First-principles data

According to r2SCAN-D4//ωB97X-D3(BJ), the gas-phase electron-impact dissociative ionization WCl5(SH) + e⁻ → Cl⁺ + WCl4(SH) + 2e⁻ (remark: not checked against measurements) has a thermodynamic energy threshold E_thr at 0 K of 15.10 eV.

At the HSE06-D3(BJ)//r2SCAN+rVV10 level, the reaction [C6H6N]* + Hf(NMe2)4 → NMe2* + [C6H6N]Hf(NMe2)3 (Hf(NMe2)4 = tetrakis(dimethylamido)hafnium) at a full inhibitor layer of aniline (bound by aniline + OH* → C6H6N* + H2O; 4.2 per nm²), less one molecule per cell, on Cu2O(100) with 5.6×10¹⁴ cm⁻² bridging OH (copper native oxide model) (1.43 nm² cell) (remark: not checked against measurements; the separated products may be too high) shows a ΔEr for non-interacting reactants going to non-interacting products of 1.60 eV.

At the PBEsol on HSE06 geometries level, N on O's site next to interstitial F in bixbyite In2O3 in Ia-3 (charge -1, spin 1/2, about C1 symmetry, nucleus: N with 3 In at 2.13 to 2.19 Å, part of the defect and with the most spin) (remark: a lower, rearranged state exists) shows an isotropic hyperfine parameter A_iso of ¹⁴N of 19.8 MHz, an axial part b of the ¹⁴N hyperfine interaction (A∥ = a_iso + 2b) of 32.3 MHz, a quadrupolar coupling constant CQ for nitrogen-14 of 4.53 MHz and a spin-up minus spin-down electron count in the atom's Voronoi cell of 0.749 electrons.

At the harmonic transition-state theory on r2SCAN+rVV10//rev-vdW-DF2 level, the reaction Zn(C2H5)F* → ZnF* + C2H5* on Ir(111) (remark: the same calculation in rev-vdW-DF2 missed its lab check on barriers) shows a log10 of the forward rate constant in s⁻¹ at 200 °C of 9.9, a log10 of the forward rate constant in s⁻¹ at 300 °C of 10.3, a log10 of the forward rate constant in s⁻¹ at 400 °C of 10.5, a common logarithm of the rate constant of the back reaction in s⁻¹ per site, at 300 °C and unit coverages of 3.7 and a log10 of the reaction probability per gas-surface collision at 300 °C of 0.0.

At the r2SCAN+rVV10 level, Al-doped polar orthorhombic Hf0.5Zr0.5O2 (Pca2₁) with Al on 12.5% of cation sites and charge-compensating vacancies on 3.12% of O sites ((111) film at 0% biaxial strain, one quasi-random Hf14Zr14Al4O62 cell, single domain, axis 1 the long one and 3 along the polarization as counted from fluorite) (remark: not checked against measurements; the polar phase is strongly distorted; a more distorted form of the stress-free polar phase is lower; linear only in small strains) shows a stiffness tensor element c44 of 74 GPa, a stiffness tensor element c55 of 36 GPa and a stiffness tensor element c66 of 72 GPa.

According to G₀W₀@r2SCAN + r2SCAN relaxation energies, Pd_Si in GeSi3 in #115 (an ordered alloy, on the 1c site with 4 Si neighbours at a mean 2.36 Å) (remark: less sure for a partly filled d or f shell; not converged with the cell's size; not checked against measurements) has a (+/0) CTL above the VBM of 0.32 eV and a (0/-) CTL above the VBM of 0.72 eV.

According to PBE0-D3(BJ), the gas-phase reaction Ti(iPr)(OMe)3 → TiH(OMe)3 + propene has a magnitude of the imaginary vibrational frequency at the first-order saddle point of 384 cm⁻¹, a r‡(C···H), breaking of 1.717 angstrom, a r‡(Ti···C), breaking of 2.429 angstrom and a dTS(Ti-H), forming bond of 1.732 angstrom.

According to ωB97M-V//ωB97X-D3(BJ), the gas-phase dissociative ionization e⁻ + B(allyl)Me2 → BMe2 + allyl⁺ + 2 e⁻ (remark: not checked against measurements) has a thermodynamic energy threshold E_thr at 0 K of 11.80 eV.

At the r2SCAN+rVV10 level, AlMe2Cl adsorbed on Si(111), with one CH3 on each top Si atom (coverage 0.87 per nm², intact) (remark: not checked against measurements; counts from the monomer, though the vapour can be largely dimers) shows an adsorption energy (negative if bound) of -0.48 eV.

According to r2SCAN on r2SCAN+rVV10 geometries, a Si atom (in C4H13N2Si; bonded to H and 2 N, and to N of the surface) of the adsorbed product of the step N-H* + SiH(NMe2)3 → N-SiH(NMe2)2* + HNMe2 on β-Si3N4(0001) with 6.0 NH2 and 6.0 NH per nm² (coverage 0.67 per nm²) (remark: the product may have lower forms) has a ground-state Bader charge of Si of 2.99 e, a Bader charge of Si with the core hole (hole charge included) of 2.77 e and a number of electrons gained by the adsorbate on core-hole formation from Bader analysis, which overestimates the charge transfer of 0.32.

According to r2SCAN ΔSCF, Ge on Al's site in wurtzite AlN in P63mc (charge -1, atom: Ge with 3 N at 2.02 Å, part of the defect) (remark: such values missed their lab check) has a Ge 2p BE shift referenced to the germanium-on-aluminum defect with charge +1 of -2.61 eV, an initial-state Ge 2p binding-energy shift with respect to the Ge_Al defect with charge +1 of -2.41 eV and a core-hole screening contribution to the Ge 2p binding-energy shift with respect to substitutional Ge_Al with charge +1 of -0.20 eV.

According to rev-vdW-DF2, the elementary step CHNC(CH3)NC* + O* → CNC(CH3)NC* + OH* on Ru(10-15) (remark: not checked against measurements) has a reaction energy with each species adsorbed separately of -0.06 eV.

According to hybrid DFT (HSE06), P_Se defect in a free-standing 1T-SnSe2 monolayer (remark: such sites, shapes and spins missed their lab check) has a total spin magnetization for charge state 0 of 1 μB, a separation between the P atom and its closest neighbour, Sn, for q = 0 of 2.58 angstrom, a Bader (QTAIM) charge of the P atom, q = 0 of -0.55 e, a total spin magnetization for charge state -1 of 0.0 μB, a separation between the P atom and its closest neighbour, Sn, for q = -1 of 2.56 angstrom and a Bader (QTAIM) charge of the P atom, q = -1 of -0.67 e.

At the ωB97M-V//ωB97X-D3(BJ) level, BHFCl⁻(g) → BHCl(g) + F⁻(g) (remark: not checked against measurements; the ion is at best metastable) shows a fragmentation energy at 0 K of 3.61 eV.

At the ωB97M-V//ωB97X-D3(BJ) level, gaseous CF3CHF (name: 1,2,2,2-tetrafluoroethyl radical) shows a C 2p contribution to the orbital from which the electron is removed in vertical ionisation of 72 %, a F 2p contribution to the orbital from which the electron is removed in vertical ionisation of 22 %, a proportion of the orbital losing an electron on vertical ionization that is not described by the free atoms' occupied shells of 5 % and an rms radius of the orbital vacated by ionization without geometry relaxation of 1.2 angstrom.

At the DFT (PBEsol) level, the band of the C-H stretch of CH2 bonded to C and N (the higher in wavenumber of 2 such; one mode per cell) at the reacting site before the step O-H* + O-Hf(NEtMe)3* → (O)2Hf(NEtMe)2* + HNEtMe (earlier: Hf(NEtMe)4 binds at O-H and loses NEtMe as HNEtMe) on amorphous SiO2 with 4.1 OH per nm² (1.5 nm² cell) (remark: not checked against measurements; one small patch, and a learned potential made the glass) shows an IIR per cell (E ⊥ surface) of 2.7 km/mol.